Calculated properties

We ran rev-vdW-DF2//r2SCAN+rVV10 on the reaction Al* + 3 F* + 3 Sn(acac)2(g) → Al(acac)3(g) + 3 SnF(acac)(g) at the added Al atom (originally bonded to 5 F) on α-AlF3(01-12) with one added AlF3 unit (1.92 nm² cell) (remark: r2SCAN+rVV10 missed its lab check on which materials etch) and found that its overall reaction energy per atom removed is 1.16 eV.